r²SCAN run on monoclinic BaAgF5 (C2/c) finished: computed electronic band gap = 0.62 eV
HSE run on orthorhombic Ba2MnS3F2 (Pnma) finished: computed electronic band gap = 0.76 eV